Computed values

According to r²SCAN, TiIr2Ga (space group Fm-3m) has a density of states within about 0.2 eV of the Fermi level of 1.231 states/eV per atom and a mean Fermi velocity of 1.872 10⁵ m/s.

According to r2SCAN-L, HfTiSe2Te2 (space group P3m1) (-2% biaxial strain in the (0001) plane) has a density of states within about 0.2 eV of the Fermi level of 0.311 states/eV per atom.

According to HSE, tetragonal InYSn₂ (space group P4/mmm) has a density of states within about 0.2 eV of the Fermi level of 0.463 states/eV per atom, a shear modulus (Hill average) of 22.84 GPa, a Young's modulus (Hill average) of 60.95 GPa, an elastic constant C11 of 83.51 GPa, an elastic constant C12 of 45.68 GPa and an elastic constant C13 of 51.90 GPa.

According to SOGGA, tetragonal LaTi₂Si₄ (space group I4/mmm) has a density of states within about 0.2 eV of the Fermi level of 0.445 states/eV per atom.

At the GGA-PBEsol level, Ti3TaO (space group Pm-3m) shows a density of states within about 0.2 eV of the Fermi level of 0.802 states/eV per atom, a shear modulus (Hill average) of 70.21 GPa, a Young's modulus (Hill average) of 186.8 GPa, an elastic constant C11 of 239.0 GPa, an elastic constant C12 of 155.6 GPa and an elastic constant C44 of 99.53 GPa.

At the TM level, monoclinic TiNbAl₆ (space group C2/m) shows a density of states within about 0.2 eV of the Fermi level of 0.330 states/eV per atom.

According to HSEsol+SOC, RhAl (space group P4mm) has a density of states within about 0.2 eV of the Fermi level of 0.419 states/eV per atom.

According to TM, TaNb2Cr2Mo (space group Cmmm) (+2.4% biaxial strain in the (010) plane, other dimensions held) has a density of states within about 0.2 eV of the Fermi level of 0.862 states/eV per atom, an energy relative to the unstrained cell of 25.44 meV/atom and a mean in-plane stress, positive in tension of 10.87 GPa.

At the HISS level, rhombohedral CoNi₃ (space group R-3m) shows a density of states within about 0.2 eV of the Fermi level of 0.281 states/eV per atom, a spin polarisation near the Fermi level of -26.21 % and a largest spin moment on one atom of 1.991 μB. In the lab, CoNi3 (Fm-3m) shows an ordered moment of 1.9 μB (for Co, neutron diffraction).

At the r²SCAN level, tetragonal Ag₂MnPbTe₄ (space group I-42m) (lattice parameters set to Ag₂HgPbTe₄ values) shows a density of states within about 0.2 eV of the Fermi level of 0.446 states/eV per atom, a spin polarisation near the Fermi level of 18.60 % and a largest spin moment on one atom of 4.371 μB.

According to GGA-PBEsol, TaNi2As2 (space group P-3m1) has a density of states within about 0.2 eV of the Fermi level of 0.459 states/eV per atom, a Drude plasma energy (mean over directions) of 4.315 eV, a Drude plasma energy (in the basal plane) of 4.284 eV, a Drude plasma energy (along c) of 4.378 eV, a resistivity times mean free path, ρλ (mean over directions) of 13.15 10⁻¹⁶ Ω m² and a resistivity times mean free path, ρλ (in the basal plane) of 14.16 10⁻¹⁶ Ω m².

At the r2SCAN+rVV10 level, orthorhombic RuCo₅ (space group Cmmm) shows a density of states within about 0.2 eV of the Fermi level of 0.691 states/eV per atom, a spin polarisation near the Fermi level of -51.38 % and a largest spin moment on one atom of 1.999 μB.

According to MGGAC, cubic YLaAgCu (space group F-43m) has a density of states within about 0.2 eV of the Fermi level of 0.779 states/eV per atom.

According to MS2, YGe2 (space group P6/mmm) (on the lattice of YSi2) has a density of states within about 0.2 eV of the Fermi level of 0.539 states/eV per atom and a mean Fermi velocity of 7.338 10⁵ m/s.

According to rev-vdW-DF2, orthorhombic LuPt (space group Cmcm) has a density of states within about 0.2 eV of the Fermi level of 0.638 states/eV per atom and a mean Fermi velocity of 5.046 10⁵ m/s.

According to LDA, orthorhombic La₂PdPt (space group Amm2) has a density of states within about 0.2 eV of the Fermi level of 0.725 states/eV per atom and a mean Fermi velocity of 5.098 10⁵ m/s.

According to LDA+SOC, ZrRuRh2B (space group P4/mmm) has a density of states within about 0.2 eV of the Fermi level of 0.601 states/eV per atom.

According to WC, SrPt2Hg3 (space group P6/mmm) has a density of states within about 0.2 eV of the Fermi level of 0.410 states/eV per atom.

At the OFR2 level, SnGe4 (space group R3m) shows a density of states within about 0.2 eV of the Fermi level of 0.040 states/eV per atom.

According to HSEsol, tetragonal TiNb₂Ga (space group P4₂/mmc) (lattice parameters set to TiNb₂Sn values) has a density of states within about 0.2 eV of the Fermi level of 0.961 states/eV per atom.

At the LDA level, monoclinic Ca₂Fe₂Ge₂C (space group C2/m) shows a density of states within about 0.2 eV of the Fermi level of 0.454 states/eV per atom.

At the mTASK level, orthorhombic Ga₃AlPBi₃ (space group Pmm2) (lattice parameters set to Ga₃AlPSb₃ values) shows a density of states within about 0.2 eV of the Fermi level of 0.011 states/eV per atom.

At the TM level, La2Pt2SbP (space group P3m1) shows a density of states within about 0.2 eV of the Fermi level of 0.440 states/eV per atom.

At the SCAN level, orthorhombic Hf₂AlN₃ (space group Immm) shows a density of states within about 0.2 eV of the Fermi level of 0.219 states/eV per atom.

At the HSE level, cubic Cr₂Co (space group Fd-3m) (-0.5% (111) biaxial strain) (remark: doubtful: the average over energy may be far from the value at the Fermi level itself, and can even change the other way) shows a density of states within about 0.2 eV of the Fermi level of 0.476 states/eV per atom.

According to rSCAN, trigonal TaV₂W₃C₃ (space group P3m1) has a density of states within about 0.2 eV of the Fermi level of 0.385 states/eV per atom.

At the LDA level, hexagonal NbIrLi (space group P-62m) (remark: doubtful) shows a density of states within about 0.2 eV of the Fermi level of 0.789 states/eV per atom.

At the v2-sregTM level, cubic CrIr₃ (space group Pm-3m) (+1.5% (110) biaxial strain) shows a density of states within about 0.2 eV of the Fermi level of 0.727 states/eV per atom, a mean Fermi velocity of 5.478 10⁵ m/s, a spin polarisation near the Fermi level of 42.57 % and a largest spin moment on one atom of 2.053 μB.

According to HLE17, MnFe2Al3 (space group P4/mmm) (at 8 GPa) has a density of states within about 0.2 eV of the Fermi level of 0.919 states/eV per atom, a spin polarisation near the Fermi level of -60.35 % and a largest spin moment on one atom of 3.213 μB.

According to HSE03, monoclinic CoAlSi (space group P2₁/m) (at 9 GPa) has a density of states within about 0.2 eV of the Fermi level of 0.369 states/eV per atom.

According to SG4, hexagonal LaCuTe (space group P-6m2) has a density of states within about 0.2 eV of the Fermi level of 0.219 states/eV per atom, a Drude plasma energy (mean over directions) of 1.681 eV, a Drude plasma energy (in the basal plane) of 1.721 eV, a Drude plasma energy (along c) of 1.599 eV, a resistivity times mean free path, ρλ (mean over directions) of 80.69 10⁻¹⁶ Ω m² and a resistivity times mean free path, ρλ (in the basal plane) of 85.72 10⁻¹⁶ Ω m².

According to MS-PBEl, rhombohedral PbSi₃CGe₃ (space group R3m) has a density of states within about 0.2 eV of the Fermi level of 0.038 states/eV per atom.